DFT results

Compound  Symmetry  Method  Remark  Result
Chevrel-phase SrMo6S8  -  DFT (r2SCAN)  -  mean spins with what they induce (Mo) 0.25 μB
Sr3EuZr4O12  Pm  r2SCAN+U  -  mean spins with what they induce (Eu) 6.99 μB
TaV2Al  P4/mmm  DFT (r2SCAN)  With all its spins parallel, the crystal lies 170 meV per spin above this order in r2SCAN, which is far less than in the model. So its spins don't follow the model, and none of these values can be relied on; may be wrong, to judge by measurements  mean spins with what they induce (V) 2 μB
MgMnUO6  P42nm  r2SCAN+U  -  mean spins with what they induce (Mn) 3 μB
Na2MnCr2Se6  C2/m  DFT (r2SCAN)  -  mean spins with what they induce (Mn) 3 μB; mean spins with what they induce (Cr) 3 μB
NiMn2O6  P-31m  DFT (r2SCAN)  -  mean spins with what they induce (Ni) 2.59 μB; mean spins with what they induce (Mn) 2.29 μB
CoInZrSe3  Cmcm  DFT (r2SCAN)  -  mean spins with what they induce (Co) 1.92 μB
LaMnTeO6  C2/c  r2SCAN+U  -  mean spins with what they induce (Mn) 4 μB